Computed values

Compound  System  Theory  Remark  Layer 4 contribution to the CBM (layers counted from the bottom) [%]  Layer 5 contribution to the CBM (layers counted from the bottom) [%]  Layer 6 contribution to the CBM (layers counted from the bottom) [%]  Layer 7 contribution to the CBM (layers counted from the bottom) [%]
multilayer MoS₂ (layers: 7, stacking: AbA BcB CaC AbA BcB CaC AbA)  stacking listed bottom to top, anions in uppercase  r2SCAN+rVV10  not checked against measurements  0.00  0.00  0.00  0.00